We ran r2SCAN+rVV10 on the band of the antisymmetric N-C stretch of CH3 bonded to N (mixed with the rock of CH3 bonded to N; the higher in wavenumber of 2 such; one mode per cell) at the reacting site after the step O-H* + HfCp(NMe2)3 → O-Hf(C5H5)(NMe2)2* + HNMe2 on low-cristobalite SiO2(101) (single-silanol coverage: 4.9 nm⁻²) (1.6 nm² per periodic cell) (remark: the product may have lower forms) and found that its mean length of the stretching bonds is 1.450 Å, its Cartesian force constant between the bond's two atoms (along the bond) is 20.2 eV/Å² and its share of the named motion in the band is 50 %.

When the band of the Si-Si stretch of SiH3 bonded to Si (mixed with the motion of the slab's own bonds; one mode per cell) at the reacting site after the step SiH4(g) → SiH3* + H* (at an adatom and the nearest rest atom (bare Si and bare Si)) on clean Si(111)-2×2 with adatoms (1.5 nm² cell) is calculated with rev-vdW-DF2 (remark: the product may have lower forms), the mean length of the stretching bonds is 2.352 Å.